Computed values

| formula | space group | system | theory | remark | result |
|---|---|---|---|---|---|
| diamond cubic Si | Fd-3m | interstitial Ir, charge 0, spin 1/2, about Cs symmetry, nucleus: Si with 4 Si at 2.35 to 2.36 Å, 8.12 Å from the atom with the most spin, mean of 2 alike | DD-PBE0 on HSE06 geometries | - | net spin on the atom (in its Voronoi cell) 0.011 electrons |
| gas-phase dissociation SnH(NMe2)2⁺ → SnH(NMe2) + NMe2⁺ | - | - | ωB97M-V//ωB97X-D3(BJ) | not checked against measurements; a ground state's spin is unsure; the ion is taken intact, though it has a lower isomer | dissociation energy at 0 K 3.47 eV |
| gas-phase dissociation TiCpH3⁻ → TiH3⁻ + Cp | - | - | ωB97M-V//ωB97X-D3(BJ) | not checked against measurements; unsure, as CCSD(T) disagrees | dissociation energy at 0 K 3.85 eV |
| SiHMe3 adsorbed on bare CoSi2(111), ending in a Si-Co-Si trilayer | - | coverage 0.91 per nm², reacted: split into SiC3H9 (on Co) and H (on Co and Si), 1 Si-H bond opened | r2SCAN+rVV10 | not checked against measurements; other products may be lower | reactive adsorption energy from the gas (negative if exothermic) -1.61 eV |
| amorphous InGaZnO4 with a low mass density of 4.75 g cm⁻³ | - | In atom (bonded to 5 O and 1 H; to 6 O without the defect; 1.84 Å from the defect) at an O vacancy holding one H (charge -1; as H on metal; the missing O was bonded to 2 In and 1 Zn; nearest metals Zn at 1.8 Å, In at 2.3 Å, In at 2.3 Å, Ga at 3.2 Å and Ga at 3.7 Å) | r²SCAN | not checked against measurements; a learned potential made the glass; metals trap two of the electrons, and in HSE06 such forms are almost never as stable as charge +1; without the cell's charged background, about 0.2 eV higher per unit of positive charge; with the core hole its sign may differ | initial-state In 1s binding-energy shift (relative to its element's mean in the defect-free film) -0.23 eV; initial-state In 1s binding-energy shift (relative to the same atom without the defect) 0.04 eV |
| gas-phase ion-pair formation e⁻ + Ga(EtCp)Me2 → GaMe2⁺ + EtCp⁻ + e⁻ | - | - | PBE0-D3(BJ)//ωB97X-D3(BJ) | not checked against measurements | thermochemical threshold energy at 0 K 7.15 eV |
| 0.25 ML O(hcp)/Ru(0001)-(2×2) | - | Cl atom (bonded to Ta; one of 2 alike) of intact adsorbed TaCl5, 0.99 nm⁻² coverage | r2SCAN on r2SCAN+rVV10 geometries | - | Bader charge of Cl (ground state) -0.53 e; Bader charge of Cl (with the core hole, counting its charge) 0.03 e; adsorbate's gain of Bader electrons with the core hole (which overstates the charge transfer) 0.84; range of the initial-state Cl 2p3/2 shifts over the like atoms (highest less lowest) 0.13 eV |
| rutile TiO2 supercell (8 formula units) with 1 Sn substituting for Ti | - | coherent epitaxial (101) film on IrO2 substrate, space group P-1, parent rutile axes | LDA | the same calculation in PBEsol on the r2SCAN+rVV10 structure missed its lab check; for one orientation of the dopants | optical permittivity along a 7.11; optical permittivity along b 6.86; optical permittivity along c 8.09 |
| α-quartz SiO2(0001) slab with a geminal hydroxyl coverage of 9.7 OH/nm² | - | ordered monolayer of the aminosilane C15H35NOSi (O-H* + R-SiMe2(NMe2) → O-SiMe2R* + HNMe2, R = 11-hydroxyundecyl), coverage 2.44 molecules nm⁻², 2 per surface cell | r2SCAN+rVV10 on rev-vdW-DF2 geometries | this kind of calculation missed its lab check; such changes were mostly too negative | change in work function on coating (the step in the vacuum level, with no band bending) -1.26 eV |
| an isolated pair of neutral Mn and In atoms | - | lowest electronic state found, head-on collision, by centre-of-mass energy | scalar-relativistic ωB97M-V | not checked against measurements | distance of closest approach (at 1000 eV) 0.609 Å; distance of closest approach (at 3000 eV) 0.4318 Å |
| Si-Si scission by OH⁻(aq) (Si model cluster: Si(OH)F2-SiH3) | - | 3 additional explicit water molecules, 1 M etchant, associative mechanism | DLPNO-CCSD(T)/CBS//B3LYP-D4 plus ωB97M-V/SMD solvation | this method missed its lab check | Gibbs energy of the reactant complex relative to the separated reactants (25 °C) -34.3 kJ/mol; Gibbs energy of the first transition state relative to the separated reactants (Si-O forms and 2 H transfers, 25 °C) 25.8 kJ/mol; Gibbs energy of the intermediate relative to the separated reactants (adduct, 25 °C) -48.1 kJ/mol; Gibbs energy of the second transition state relative to the separated reactants (Si-Si breaks and H transfer, 25 °C) 5.6 kJ/mol; Gibbs energy of the product complex relative to the separated reactants (25 °C) -163.1 kJ/mol |
| the gas-phase ion-pair formation e⁻ + ZrCl3(OSiH3) → ZrCl2(OSiH3)⁺ + Cl⁻ + e⁻ | - | - | CCSD(T)//ωB97X-D3(BJ) | not checked against measurements | thermochemical threshold energy at 0 K 8.78 eV |
| elementary step CH2C(O)CHC(CH)O* + * → CH2C(O)CHC(C)O* + H* on Mo(111) | - | - | rev-vdW-DF2 | not checked against measurements | reaction energy (each species adsorbed separately) -0.79 eV |
| scission of the Si-N bond of Si(NH2)3-NHSi(OH)3 (a Si3N4 model cluster) by HF2⁻ in aqueous solution | - | 3 additional explicit water molecules, 1 M etchant, associative mechanism | LC-ωPBE-D3(BJ)/SMD//B3LYP-D4 | this method missed its lab check | Gibbs energy of the reactant complex relative to the separated reactants (25 °C) -1.5 kJ/mol; Gibbs energy of the first transition state relative to the separated reactants (Si-F forms, 25 °C) 21.6 kJ/mol; Gibbs energy of the first intermediate relative to the separated reactants (adduct, 25 °C) -23.0 kJ/mol; Gibbs energy of the second transition state relative to the separated reactants (2 H transfers, 25 °C) 23.1 kJ/mol; Gibbs energy of the second intermediate relative to the separated reactants (adduct, 25 °C) -15.7 kJ/mol; Gibbs energy of the third transition state relative to the separated reactants (H transfer, 25 °C) 0.0 kJ/mol |
| amorphous HfO2 surface with an F coverage of 6.7 nm⁻² | - | ligand transfer F* + Zn(CH3)2 → CH3* + ZnF(CH3), which hands CH3 to a top Hf atom (originally bonded to 5 F and 1 O), surface unit cell of 1.19 nm² | r2SCAN+rVV10 | this method missed its lab check on barriers; a higher saddle may lie on the way; a lower path may exist; one patch of a glass that a learned potential made; the barrier may be largely the molecule's release from another site; the surface is metastable, as it has a lower form | activation barrier (from the adsorbed state) 1.26 eV; transition-state energy (relative to the separated reactants) 0.22 eV; reverse barrier (from the adsorbed products) 0.22 eV; overall barrier (largest rise from any state to a later one, desorption included) 2.21 eV |
| β-Ga2O3 | C2/m, No. 12 | K substituting for Ga (K_Ga), 4i Wyckoff site, 6 O neighbours, mean distance 2.00 Å | HSE | - | distance from the K atom to its nearest neighbour, O (charge 0) 2.28 Å; displacement of the K atom from the lattice site (charge 0) 0.16 Å; distance from the K atom to its nearest neighbour, O (charge -1) 2.29 Å; displacement of the K atom from the lattice site (charge -1) 0.31 Å; distance from the K atom to its nearest neighbour, O (charge -2) 2.28 Å; displacement of the K atom from the lattice site (charge -2) 0.23 Å |
| Ni2NbAl | Fm-3m, No. 225 | r2SCAN-relaxed structure | r²SCAN | the lattice has imaginary phonons at 295 K in one or more functionals | ballistic conductance per area (across the (001) plane) 0.565 ×10¹⁵ S/m²; ballistic conductance per area (across the (110) plane) 0.595 ×10¹⁵ S/m²; ballistic conductance per area (across the (111) plane) 0.620 ×10¹⁵ S/m² |
| IrAl | Pm-3m, No. 221 | shear displacement of 1/2[11-1] across the (112) slip plane | RPBE on r2SCAN geometries | not checked against measurements | fault energy after the whole slip (relaxed only along the normal) 1446 mJ/m² |
| the gas-phase silylation AlH(CH3)2 + SiH2Cl2 → AlH(SiHCl2)(CH3) + CH4 | - | - | PBE0-D3(BJ)//ωB97X-D3(BJ) | not checked against measurements | reaction enthalpy at 298 K -14.2 kJ/mol |
| bare β-Si3N4(0001) | - | band of the symmetric C-H stretch of CH3 bonded to N (3 modes per cell) at the reacting site after the step Hf(NEtMe)4 → Hf(NEtMe)3* + NEtMe*, 1.5 nm² cell | r2SCAN+rVV10 | the product may have lower forms | mean length of the stretching bonds 1.098 Å; Cartesian force constant between the bond's two atoms (along the bond) 28.3 eV/Å² |
| one Ru atom on free-standing single-layer h-BN with one missing B atom, under 6% biaxial tensile strain | - | where the atom settles on the sheet | r2SCAN+rVV10 | - | Bader charge of Ru 1.08 e; Hirshfeld moment of Ru 0.89 μB; net spin moment 1 μB; shortest Ru-N distance 1.93 Å |
| amorphous indium gallium zinc oxide with an atomic ratio of In:Ga:Zn = 5:1:3 | - | In atom (bonded to 5 O; 3.59 Å from the defect) at an O vacancy holding one H (charge +1; as H on metal; the missing O was bonded to 3 In and 1 Ga; nearest metals Ga at 1.8 Å, In at 2.2 Å, In at 2.3 Å, In at 2.3 Å and In at 3.4 Å) | r²SCAN | such values missed their lab check, which had only other elements; a learned potential made the glass | quadrupole coupling C_Q of ¹¹⁵In -346 MHz; field-gradient asymmetry η 0.40 |
| the gas-phase ion-pair formation e⁻ + BHFCl → BHF⁺ + Cl⁻ + e⁻ | - | - | ωB97M-V//ωB97X-D3(BJ) | not checked against measurements | thermochemical threshold energy at 0 K 9.62 eV |
| gaseous Zr(NCO)(OMe)3 | - | name: (isocyanato)trimethoxozirconium | PBE0-D3(BJ)//ωB97X-D3(BJ) | not checked against measurements | vertical ionization energy 9.51 eV; adiabatic ionization energy 9.26 eV; adiabatic electron affinity 0.05 eV; anion vertical detachment energy 1.45 eV |
| hydrogenated amorphous silicon carbonitride (SiCN:H) with 39% H (modelled as Si36N22C28H54) | - | one H2 molecule, at one cell's lowest site, centred 2.59 Å from the nearest atom of the undisturbed glass, closest contact H to H 2.61 Å | r2SCAN+rVV10 | not checked against measurements; the glass is a bond-switching model | solution energy (from the free gas, negative if bound) -0.14 eV; zero-point correction to the solution energy 0.06 eV |
| Pca2_1 ZrO2 (011) slab in vacuum (8 cation layers) | - | polar axis [001], positive face: F⁻ added, negative face: O → F, 1 each per 38 Å² | r2SCAN+rVV10 | not checked against measurements | effective coordination number in cation layer 7 (counted from the polarization's positive face) 6.8; effective coordination number in cation layer 8 (counted from the polarization's positive face) 5.2 |
| a-Ta2O5 (4.7 OH/nm²) | - | reaction O-H* + Ru(EtCp)2 → O-Ru(EtCp)* + EtCpH (Ru(EtCp)2 = bis(ethylcyclopentadienyl)ruthenium) at a full inhibitor layer of (dimethylamino)trimethylsilane (bound by SiMe3(NMe2) + H* → SiC3H9* + C2H7N; 3.9 per nm²), 1.27 nm² surface unit cell | HSE06-D3(BJ)//r2SCAN+rVV10 | not checked against measurements; from a constrained structure, not a true saddle; one patch of a glass that a learned potential made; the slab has a lower form | transition-state energy (relative to the separated reactants) 6.32 eV; shift of the transition-state energy by the inhibitor (inhibited less uninhibited surface, each at its best site) 6.22 eV |
| amorphous indium gallium zinc oxide with an atomic ratio of In:Ga:Zn = 4:2:3 | - | O atom (bonded to 1 In, 2 Ga and 1 Zn; to 2 Ga and 1 Zn without the defect; 3.07 Å from the defect) at an O vacancy (charge +2; the missing O was bonded to 2 In, 1 Ga and 1 Zn; nearest metals Zn at 2.0 Å, In at 2.3 Å, In at 2.4 Å, Ga at 2.5 Å and Ga at 2.7 Å) | HSE06 on r2SCAN geometries | such values missed their lab check; a learned potential made the glass | quadrupole coupling C_Q of ¹⁷O 4.85 MHz |
| interstitial O2 in a-InGaZnO with In:Ga:Zn = 1:1:2 | - | void-adjacent site where it sits as triplet O2 in charge state 0, neither O bonded to a metal | r²SCAN | a learned potential made the glass; not checked against measurements, and a related check on crystals missed; one site in one model | effective correlation energy U 0.64 eV |
| gas-phase ion-pair formation e⁻ + ZrCl4(thf) → ZrCl3(thf)⁺ + Cl⁻ + e⁻ | - | thf: tetrahydrofuran | PBE0-D3(BJ)//ωB97X-D3(BJ) | not checked against measurements | thermochemical threshold energy at 0 K 6.90 eV |
| freestanding (001)-oriented monoclinic Hf0.5Zr0.5O2 (P21/c) thin film with a thickness of 6 cation layers | - | strained +1.5% along both in-plane axes, Hf and Zr on alternating atomic planes, nothing adsorbed | r2SCAN+rVV10 | not checked against measurements; the k-mesh can miss a band edge | ionisation energy (face with the higher vacuum level) 7.19 eV; ionisation energy (face with the lower vacuum level) 7.11 eV; electron affinity (face with the higher vacuum level) 3.30 eV; electron affinity (face with the lower vacuum level) 3.22 eV; theoretical band gap (counting any surface states) 3.89 eV |
| amorphous In-Zn oxide (In:Zn = 5:1) | - | O atom (bonded to 3 In and 1 Zn; 2.93 Å from the defect) at an O vacancy holding one H (charge +1; as H on metal; the missing O was bonded to 3 In; nearest metals In at 2.1 Å, In at 2.3 Å, In at 2.5 Å, In at 3.1 Å and In at 3.2 Å) | HSE06 on r2SCAN geometries | such values missed their lab check; a learned potential made the glass | quadrupole coupling C_Q of ¹⁷O 3.96 MHz |